Calculated properties

TiZnIn2 (space group P4/mmm)
functional: HSE06
remark: doubtful: it includes the strain energy of another functional's geometry
ΔHf: -0.15 eV atom⁻¹

tetragonal Ti3Rh2Pt (space group P4/mmm, tetragonal)
functional: rev-vdW-DF2
D(E) averaged from about 0.2 eV below to about 0.2 eV above EF: 1.165 states/eV per atom

cubic LiCu3 (space group Pm-3m, cubic), +1.2% [110]/[001] shear strain
functional: WC
remark: doubtful
average band velocity magnitude at EF: 7.368 10⁵ m/s

tetragonal MgTaPt2 (space group P4/mmm, tetragonal)
functional: r²SCAN+D3(BJ)-ATM
atomic volume: 15.7 Å^3/atom